Computed values

| compound | symmetry | system | method | remark | result | experiment |
|---|---|---|---|---|---|---|
| ZrTiAs2Br2 | P2/m | - | optB86b-vdW | doubtful: it includes the strain energy of another functional's geometry | formation energy -0.91 eV atom⁻¹ | - |
| L12 Fe3Ge | - | neutral interstitial N atom (N(i)), 32-atom cell | DFT-PBEsol | - | N(E) within ~0.4 eV of E_F 0.994 states/eV per atom; spin polarisation near the Fermi level -45.63 %; M_tot per cell 44.16 Bohr magnetons; largest on-site spin moment 2.146 Bohr magnetons | - |
| Al2SSe | - | isolated sheet | DFT-PBEsol | - | electron affinity (EA) 4.07 eV | - |
| In3AsSb2 | Imm2 | (100) surface, 9.2 Å film | PBEsol+D3 | - | IP 4.61 eV | - |
| SbI3Cl3F5 | P1 | - | PBEsol+D3 | doubtful: it includes the strain energy of another functional's geometry | energy relative to the composition-weighted average of SbI3Cl8 and SbI3F8 in their P-1 forms 51.51 meV atom⁻¹ | - |
| Si3Ge5 | Cm | - | PW91 | doubtful: it includes the strain energy of another functional's geometry | formation energy 0.10 eV atom⁻¹ | - |
| Sn3PtS7Se | R3m | neutral S vacancy (site 3 of 3), 24-atom cell, from the pure elements | DFT-PBE | doubtful: it includes the strain energy of another functional's geometry | formation energy 2.05 eV | - |
| HfSiO4 | F-43m | - | DFT-PBE | - | unit-cell parameter a 8.263 angstrom; mass per unit volume 3.185 g/cm³; average nearest-neighbor distance ⟨d_NN⟩ 1.685 angstrom; minimum atomic pair distance r_min 1.633 angstrom | HfSiO4 (hafnon, zircon type, I41/amd): density = 7 g/cm³ |
| orthorhombic PtSi | Pnma | (001) face, 12.0 Å film | PW91 | - | electron work function 4.64 eV | PtSi (Pnma): work function = 4.97 eV |
| BiVO4 | P4/nbm | - | DFT-PBEsol | - | unit-cell parameter a 5.586 angstrom; lattice constant c 4.796 angstrom; mass per unit volume 7.189 g/cm³; average nearest-neighbor distance ⟨d_NN⟩ 1.851 angstrom; minimum atomic pair distance r_min 1.732 angstrom | BiVO4 (pucherite, Pbcn): density = 6.63 g/cm³ (calculated from unit cell, X-ray) |
| LaNi2P2 | I4/mmm | (100) face, 4.0 Å film | DFT-r2SCAN | doubtful: it includes the strain energy of another functional's geometry | surface energy γ 1.35 J/m2 | - |
| SnGe4Te5 | Cm | (010) surface, 8.4 Å film | HSEsol | - | electron affinity (EA) 3.98 eV | - |
| δ′-NbN | P63/mmc | P at the N position (P(N)), 5.56% P | DFT-PBE | - | unit-cell parameter a 3.013 angstrom; lattice constant c 5.607 angstrom; mean dopant–neighbour distance over the 6 closest atoms 2.355 angstrom; relative variation of the volume per atom 2.810 % | - |
| TaNbFe4Al2 | R-3m | (11-20) surface, 10.4 Å film | MACE-MPA-0 (machine-learned potential) | - | surface energy γ 2.15 J/m2 | - |
| WRh3 | P63/mmc | (0001) face, 8.8 Å film | DFT-PBE | - | surface energy γ 2.41 J/m2 | - |
| KAlTi2O6 | Amm2 | (110) surface, 6.4 Å film | DFT-HSE06 | - | electron affinity (EA) 3.06 eV | - |
| Mg4CdS5 | I-4m2 | - | DFT-PBEsol | - | m_h* (harmonic average over directions) 0.730 m₀; G_H 17.94 GPa; modulus of elasticity (Hill average) 48.86 GPa; stiffness matrix element C11 89.80 GPa; stiffness matrix element C12 35.72 GPa | - |
| Mn2CoNi | P4/mmm | (110) surface, 4.0 Å film | DFT-PBEsol | - | electron work function 4.70 eV | - |
| L11 PtPd | - | (11-20) face, 5.5 Å film | DFT-PBEsol | - | surface energy γ 2.23 J/m2 | - |
| ScCdInO4 | R3m | neutral Cd self-interstitial (Cd(i)), 28-atom cell | DFT-PBEsol | - | max. displacement of host atoms 0.183 angstrom | - |
| KBr | R-3m | S at the Br position (S(Br)), under -2.4% of biaxial strain in the (111) plane, 1 in 16 | MACE-MPA-0+D3(BJ) (machine-learned potential) | - | substitution energy 2.66 eV | - |
| TaNbS3Se | P3m1 | neutral Nb vacancy, 24-atom cell | PBE+D3(BJ) | - | N(E) within ~0.4 eV of E_F 0.613 states/eV per atom | - |
| GaAl4P5 | I-4m2 | (100) surface, 5.8 Å film | DFT-HSE06 | - | electron affinity (EA) 4.94 eV | - |
| Sc2Si3N4O3 | P-421m | - | DFT-PBEsol | - | m_h* (harmonic average over directions) 1.862 m₀ | - |
| In3AlGa2N6 | P31m | - | HSE06@PBE | - | calculated E_g^dir 1.468 eV | - |
| Pt2Si3 | P63/mmc | neutral Pt on the Si site (Pt(Si)) (4-fold site), 30-atom cell | DFT-PBE | - | N(E) within ~0.4 eV of E_F 0.296 states/eV per atom | - |
| FeNiB | Ima2 | - | DFT (LDA) | - | net magnetization 0.76 Bohr magnetons per atom | - |
| LaY | P63/mmc | (10-10) face, 9.6 Å film | DFT-PBE | - | average nearest-neighbor distance ⟨d_NN⟩ 3.576 angstrom; z_max − z_min of the slab's atomic positions 8.149 angstrom; minimum atomic pair distance r_min 3.571 angstrom | - |
| VTaC2 | P4/mmm | - | SevenNet-0 (machine-learned potential) | - | stiffness matrix element C44 73.76 GPa; Poisson's ratio from the Hill-averaged bulk and shear moduli 0.354 | - |
| wurtzite ZnSe | - | (10-10) face, 14.0 Å film | DFT-PBE | - | surface energy γ 0.28 J/m2 | ZnSe (F-43m): surface energy = 0.6 J/m² ((110) face, fracture energy, fracture experiments) |
| CoCuSi2 | Pmn21 | (010) face, 10.4 Å film | DFT-PBE | - | electron work function 4.70 eV | - |
| YScInN3 | Imm2 | (010) surface, 4.7 Å film | DFT-PBE | - | average nearest-neighbor distance ⟨d_NN⟩ 2.259 angstrom; z_max − z_min of the slab's atomic positions 2.611 angstrom; minimum atomic pair distance r_min 2.158 angstrom | - |